First-principles data

formula & case & method & remark & O 1s XPS binding energy shift (initial-state approximation) referenced to the mean of all O sites in the defect-free film [eV] & O 1s BE shift (initial state only, same atom, defective minus pristine) [eV] \\
\hline
amorphous InGaZnO_x (In/Ga/Zn molar ratio 4/1/1) & O atom (neighbours Ga at 1.83 Å (which has 4 O), Zn at 1.95 Å (4 O), In at 2.08 Å (6 O); 1.52 Å from the defect) at an O vacancy (charge +2; the missing O was bonded to 2 In and 1 Ga; nearest metals Ga at 2.2 Å, In at 2.3 Å, In at 2.4 Å, Zn at 3.0 Å and In at 3.0 Å) & DFT (r2SCAN) & not checked against measurements; a learned potential made the glass; includes a lasting rearrangement of the glass; without the cell's charged background, about 0.2 eV higher per unit of positive charge; with the core hole its sign may differ & 0.36 & 0.70 \\